Within PBEsol, SrFeBi₂O₆ (space group R3, #146) (moments aligned ↑↑↓) is found to have a largest atomic spin magnetic moment of 3.731 μB and a ΔE vs. the FM-start solution of 4.452 meV per Fe atom.

Ta2W3Mo2 (space group R-3m) was studied in HSE06, where its average volume per atom equals 16 Å³ per atom.

Ba3BiO (space group Pm-3m) (+2% biaxial strain in the (111) plane) was studied in r²SCAN, where its density of electronic states g(E) within roughly 0.2 eV on either side of the Fermi level equals 0.538 states/eV per atom, its strain energy equals 5.407 meV per atom and its mean in-plane stress (negative in compression) equals 1.424 GPa.

Within optPBE-vdW, InSnS (space group R-3m, #166) is found to have a formation energy from the elements of -0.3 eV atom⁻¹.

Al₄P₂AsSb (space group P3m1, #156) was studied in PBEsol, where its direction-averaged hole mass mh (harmonic mean) equals 0.277 m₀, its GH equals 36.89 GPa, its Young's modulus (Voigt–Reuss–Hill average) equals 94.51 GPa, its C11 equals 126.4 GPa and its C12 equals 48.97 GPa.

BaNdV₂O₅ (space group P4/mmm, #123) was studied in PBEsol, where its average volume per atom equals 12 Å³ per atom.

Within PBEsol, CsInAs (space group C2/m, #12) is found to have a ⟨d⟩ from the Cs site to its 3 NNs of 3.469 Å.

Within PBEsol+DMFT, Ru13Sn3 (space group Pm-3m) is found to have a largest persistent d-electron local moment in the paramagnet of 1.472 μB and a maximum short-time (τ = 0) d-shell moment of 1.988 μB.

Within LDA, TlTeS (space group P21/c) is found to have a density of electronic states g(E) within roughly 0.4 eV on either side of the Fermi level of 0.326 states/eV per atom.

Within r²SCAN, TaNbV₂O₆ (space group R3, #146) (spins antiparallel between neighbouring (0001) planes) is found to have a ρ of 7.005 g/cm³ and a ⟨dNN⟩ of 2.030 Å.

Within PBEsol+DMFT, Co₂NiIn₃ (space group I4/mmm, #139) (I4/mmm configuration, 56% heteroatomic pairs) is found to have a largest persistent d-electron local moment in the paramagnet of 0.465 μB, a maximum short-time (τ = 0) d-shell moment of 1.417 μB and a mass enhancement m*/m of 1.768.

ScNiLiAl (space group F-43m, #216) was studied in HSE06, where its calculated electronic band gap equals 0.0 eV.

Sc3As2Te (space group P63/mmc) was studied in r²SCAN, where its lattice parameter along the a axis equals 3.959 Å, its unit cell dimension c equals 19.55 Å, its ρ equals 5.159 g/cm³ and its ⟨dNN⟩ equals 2.748 Å.

Mg4Zn3O7 (space group R3m) (-4.5% biaxial strain in the (11-20) plane) was studied in r²SCAN+rVV10, where its calculated minimum direct band gap equals 3.287 eV.

Cu₂HgSnSSe₃ (space group Cm, #8) was studied in PBEsol, where its average volume per atom equals 23 Å³ per atom.

Ca₂TiSe₄ (space group Cmmm, #65) was studied in PBEsol, where its frequency of the lowest Γ-point optical mode (negative values denote imaginary frequencies) equals -149.7 1/cm, its onset energy of strong light absorption (abs. coeff. 10/μm) equals 1.258 eV, its reflectivity at 589 nm equals 24.81 %, its refractive index at 589 nm equals 2.642, its 589 nm extinction coefficient equals 0.889 and its refractive index at 193 nm equals 1.732.

Within PET-OMat-S (machine-learned potential), Nb8CuNi3Pt12 (space group R-3m) is found to have a formation energy from the elements of -0.3 eV atom⁻¹.

Within BEEF-vdW, chalcopyrite-type ZnSnSb₂ (uniaxial strain ∥ [100]: +3%) is found to have a strain energy of 3.503 meV per atom and a σ (uniaxial, tension positive) of 1.176 GPa.

BeMnTe₂ (space group I-42d, #122) was studied in LDA, where its magnetic moment per atom equals 0.0 μ_B/atom.

Within PBEsol+U, a 2D sheet of ZnCl₂ (under an in-plane biaxial strain of -0.75%) is found to have an electron affinity of 2.8 eV.

SnZnSe₂ (space group P3m1, #156) was studied in vdW-DF-cx, where its direction-averaged hole mass mh (harmonic mean) equals 0.236 m₀.

PbHg3S4 (space group P-43m) was studied in MACE-MPA-0 (machine-learned potential), where its formation energy from the elements equals -0.2 eV atom⁻¹.

Within r²SCAN, SrAg₂SnS₃Se (space group P1, #1) (uniaxial strain ∥ [010]: +0.75%) is found to have an average volume per atom of 25 Å³ per atom.

Ni3Ag7 (space group C2/m) was studied in PET-OMat-S (machine-learned potential), where its formation energy from the elements equals 0.2 eV atom⁻¹.

Within GW (G0W0 from r²SCAN), KMg₄PAs₂ (space group P4/mmm, #123) (P = 1 GPa) is found to have a calculated minimum direct band gap of 2.199 eV.

Within GW (G0W0 from PBEsol), cubic Hf₃N₄ (space group I-43d, #220) (+1.5% (110) biaxial strain) is found to have a calculated electronic band gap of 1.6 eV. In the lab, unstrained Hf3N4 (cubic Th3P4 type, I-43d) shows a band gap of 1.8 eV (nearly direct; spectroscopy combined with theory, soft X-ray spectroscopy).

Pb₃Zn₂S₄Se (space group R3m, #160) was studied in PET-OMat-S (machine-learned potential) (remark: doubtful: it relaxed to a cell whose proportions differ from the given one's by over 8%; without LO-TO splitting), where its highest-frequency Γ mode without LO–TO splitting equals 274 1/cm.

Lu2GeTe (space group I-42d) was studied in vdW-DF2 (remark: doubtful: it includes the strain energy of another functional's geometry), where its formation energy from the elements equals -0.7 eV atom⁻¹.

Within r²SCAN, Nb2BiS6 (space group C2/m) (-1% biaxial strain in the (001) plane) is found to have a density of electronic states g(E) within roughly 0.2 eV on either side of the Fermi level of 0.149 states/eV per atom, a strain energy of 2.104 meV per atom and a mean in-plane stress (negative in compression) of -1.379 GPa.

Within HSE12, PuNTe (space group P4/nmm, #129) (+2% (001) biaxial strain) is found to have a magnetic moment per atom of 1.2 μ_B/atom.

SrHgAs (space group P-6m2) was studied in r²SCAN, where its formation energy from the elements equals -0.7 eV atom⁻¹.

Mo₂As₃ (space group C2/m, #12) (+0.8% (001) biaxial strain) was studied in HSE06, where its calculated electronic band gap equals 0.0 eV.